DFT results

r2SCAN+rVV10 predicts that the (01-12) surface of LaY2ScSe6 (R3) (ending in Se over Se and Y, from the bulk band edges) has an electron affinity of 3.50 eV.
r2SCAN+U+rVV10 gives the (101) ClHMnO surface (Pnma) (outermost layer Cl, subsurface Cl and H, from the bulk band edges) an electron affinity of 2.88 eV.
HSE06 gives the (110) Ag2CuPSe4 surface (I-4) (outermost layer Se, subsurface AgP, from the bulk band edges) an electron affinity of 4.86 eV.
r²SCAN gives the (311) half-Heusler yttrium platinum antimonide surface (outermost layer a half-occupied layer of Y, subsurface Pt, from the bulk band edges) an electron affinity of 3.02 eV.
r2SCAN+U predicts that the (11-20) surface of La2CoMnO6 (lanthanum cobalt manganite) (R-3) (outermost layer O, subsurface O and O, from the bulk band edges) has an electron affinity of 4.11 eV.
r²SCAN predicts that the (10-11) surface of NaLi3BaB6O12 (R-3) (ending in O over Li, B, O, O and 2 O, from the bulk band edges) has an electron affinity of 1.00 eV.
r2SCAN+rVV10 predicts that the (010) surface of C12H10MgO5S (C2/c) (ending in S over 2 O, from the bulk band edges) has an electron affinity of 2.55 eV.
r²SCAN gives the (100) ordered In0.25Al0.75P surface (P-43m) (outermost layer In (out of InAl), subsurface 2 P, from the bulk band edges) an electron affinity of 2.93 eV.
HSE06 predicts that the (0001) ilmenite CoMnO3 surface (outermost layer Co, subsurface 3 O, from the bulk band edges) has an electron affinity of 3.35 eV.
HSE06 predicts that the (110) fresnoite-type Ba2O8Si2V surface (outermost layer Ba, subsurface 2 O, from the bulk band edges) has an electron affinity of 0.29 eV.
r²SCAN gives the (121) scandium aluminate perovskite surface (outermost layer O, subsurface 2 O, O and O, from the bulk band edges) an electron affinity of 2.43 eV.
HSE06 gives the (100) S4Sc2Zn surface (Fd-3m) (outermost layer a half-occupied layer of Zn, subsurface Sc2S4, from the bulk band edges) an electron affinity of 4.94 eV.
HSE06 gives the (100) surface of Ca2Nb2O7 (P21) (ending in O over Nb, O and NbO, from the bulk band edges) an electron affinity of 2.75 eV.
HSE06 gives the (10-11) surface of Cu3NbSeS3 (R3m) (ending in half a plane of Cu over Se, from the bulk band edges) an electron affinity of 2.73 eV.
r2SCAN+U gives the (001) surface of Ba2W3O10 (C2/m) (ending in WO2 over 2 O, from the bulk band edges) an electron affinity of 4.84 eV.
HSE06 predicts that the (10-11) AgScSe2 surface (P-3m1) (outermost layer a half-occupied layer of Ag, subsurface Se, from the bulk band edges) has an electron affinity of 4.22 eV.